* Ca-Mn-Ga compound Ca₂Mn₅Ga₃ [I4/mmm, no. 139]: DFT (r2SCAN) energy relative to competing phases 3 meV per atom, DOS at the Fermi level 0.45 per eV per atom
* Co-Ru-Al compound CoRuAl₂ [Fm-3m, no. 225]: DFT (r2SCAN) formation energy -0.64 eV atom⁻¹
* SrPtSi [P63/mmc]: DFT (r2SCAN) ρ_calc 7.39 g/cm^3, energy relative to competing phases 129 meV per atom, cohesive energy Ec 5.01 eV atom⁻¹, DOS at the Fermi level 0.74 per eV per atom
* LiMnSi₂O₆ [C2/c, no. 15]: DFT (r2SCAN) formation energy -2.69 eV atom⁻¹
* Se₈IBr [P1, no. 1]: DFT (r2SCAN) ε_inf 7.96
* CaB₈O₇N₄ [P1, no. 1]: DFT (r2SCAN) formation energy -2.18 eV atom⁻¹
* Na₂ZnSiO₄ [Pc, no. 7]: DFT-PBE calculated band gap Eg 3.19 eV
* LuVO3 [Pnma]: a test of r²SCAN+U's magnetic order (no splitting calculated) HSE06-calculated average altermagnetic (AM) splitting of opposite-spin bands 0.000 eV